DFT results

When brittle cleavage along a (0001) sheet of Ni solutes occupying Co lattice sites in Co (space group P63/mmc, no. 194) (1 Ni per 4 primitive in-plane unit cells (planar density 4.78 × 10¹⁴ cm⁻²), electrically neutral cell, fracture plane between layers initially 1.98 Å apart) is calculated with RPBE on rescaled PBEsol geometries (remark: not checked against measurements), the relaxed work of separation W_sep (both surfaces combined) is 3.75 J m⁻².
When the L12 Al3Sc(111) / about 10 Å of melt-quenched TiN / L12 Al3Sc(111) junction (most stable of 3 small realizations, stack listed from the bottom, parallel close-packed rows, two leads twin-related) is calculated with DFT (PBEsol) (remark: the same calculation in r2SCAN missed its lab check; a learned potential made the glass; the film has reacted with the leads; the parted faces rebuild), the relaxed W_sep, weakest rigid-cut plane is 2.43 J m⁻².
We ran RPBE on rescaled r²SCAN geometries on (111) cleavage with H occupying interstitial sites on the fracture plane in Al (space group Fm-3m, no. 225) (1 H per 4 primitive in-plane unit cells (planar density 3.63 × 10¹⁴ cm⁻²), electrically neutral cell, fracture plane between layers initially 2.30 Å apart) (remark: not checked against measurements) and found that its relaxed work of separation W_sep (both surfaces combined) is 1.205 J m⁻².
When brittle cleavage along a (0001) sheet of Al solutes occupying Ru lattice sites in Ru (space group P63/mmc, no. 194) (1 Al per 4 primitive in-plane unit cells (planar density 3.95 × 10¹⁴ cm⁻²), electrically neutral cell, fracture plane between layers initially 2.13 Å apart) is calculated with RPBE on rescaled r²SCAN geometries (remark: not checked against measurements; may be of another magnetic state), the relaxed work of separation W_sep (both surfaces combined) is 4.39 J m⁻².
When cleavage fracture on (211) planes in Mo (space group Im-3m, no. 229) (interlayer spacing 1.29 Å at the cleavage plane) is calculated with PBEsol on rescaled r²SCAN geometries (remark: not checked against measurements), the relaxed cleavage energy (sum over both faces, 1×1 cell) is 6.52 J m⁻², the sum of the unrelaxed surface energies of the two cleavage faces (γ_1 + γ_2) is 7.12 J m⁻² and the σ_max of the rigid traction–separation curve (estimated at the r²SCAN peak position) is 40.2 GPa.
When brittle cleavage along a (111) sheet of In solutes occupying Au lattice sites in Au (space group Fm-3m, no. 225) (1 In per 4 primitive in-plane unit cells (planar density 3.39 × 10¹⁴ cm⁻²), electrically neutral cell, fracture plane between layers initially 2.38 Å apart) is calculated with r²SCAN+rVV10 on r²SCAN geometries (remark: not checked against measurements), the relaxed work of separation W_sep (both surfaces combined) is 2.11 J m⁻².
When cleavage fracture on (0001) planes in TaN (space group P-6m2, no. 187) (WC-type, cleaved between atomic layers 1.44 Å apart to give Ta- and N-terminated surfaces) is calculated with r2SCAN meta-GGA (remark: not checked against measurements; r2SCAN probably overstates the clean faces' magnetism), the relaxed cleavage energy (sum over both faces, 1×1 cell) is 8.23 J m⁻², the sum of the unrelaxed surface energies of the two cleavage faces (γ_1 + γ_2) is 11.66 J m⁻², the ideal cleavage strength (rigid separation) is 94.2 GPa, the displacement jump at peak traction is 0.56 Å and the ideal work of separation per severed bond (no relaxation) is 1.81 eV.
We ran r2SCAN meta-GGA on cleavage fracture on (011) planes in TiSi2 (space group Fddd, no. 70) (structure type C54, axis convention c > a > b, cut across a 2.08 Å interlayer gap, each face ending in both Ti and Si atoms) (remark: not checked against measurements; r2SCAN probably overstates the clean faces' magnetism) and found that its relaxed cleavage energy (sum over both faces, 1×1 cell) is 3.88 J m⁻², its sum of the unrelaxed surface energies of the two cleavage faces (γ_1 + γ_2) is 4.18 J m⁻², its ideal cleavage strength (rigid separation) is 31.5 GPa, its displacement jump at peak traction is 0.54 Å and its ideal work of separation per severed bond (no relaxation) is 0.58 eV.
When cleavage fracture on (111) planes in ZrC (space group Fm-3m, no. 225) (cleavage between adjacent Zr and C planes spaced 1.36 Å apart) is calculated with r2SCAN meta-GGA (remark: not checked against measurements; may depend on the slab's thickness; r2SCAN probably overstates the clean faces' magnetism), the relaxed cleavage energy (sum over both faces, 1×1 cell) is 8.72 J m⁻².
We ran r2SCAN meta-GGA on cleavage fracture on (110) planes in BN (space group F-43m, no. 216) (interlayer spacing 1.28 Å at the cut, mixed B/N termination on both faces) (remark: not checked against measurements) and found that its relaxed cleavage energy (sum over both faces, 1×1 cell) is 5.85 J m⁻², its sum of the unrelaxed surface energies of the two cleavage faces (γ_1 + γ_2) is 9.80 J m⁻², its ideal cleavage strength (rigid separation) is 90.8 GPa, its displacement jump at peak traction is 0.45 Å and its ideal work of separation per severed bond (no relaxation) is 2.82 eV.
When cleavage fracture on (111) planes in NaCl (space group Fm-3m, no. 225) (cleavage between adjacent Na and Cl planes spaced 1.62 Å apart) is calculated with r2SCAN meta-GGA (remark: not checked against measurements; may depend on the slab's thickness), the relaxed cleavage energy (sum over both faces, 1×1 cell) is 3.52 J m⁻², the sum of the unrelaxed surface energies of the two cleavage faces (γ_1 + γ_2) is 3.74 J m⁻² and the ideal work of separation per severed bond (no relaxation) is 1.06 eV.
When cleavage fracture on (001) planes in TiAl3 (space group I4/mmm, no. 139) (D022 structure, cut between atomic planes 2.14 Å apart, with Al outermost on one side and Ti and Al on the other) is calculated with PBEsol on rescaled r²SCAN geometries (remark: not checked against measurements; may be of another magnetic state), the relaxed cleavage energy (sum over both faces, 1×1 cell) is 3.54 J m⁻², the sum of the unrelaxed surface energies of the two cleavage faces (γ_1 + γ_2) is 4.04 J m⁻² and the σ_max of the rigid traction–separation curve (estimated at the r²SCAN peak position) is 23.5 GPa.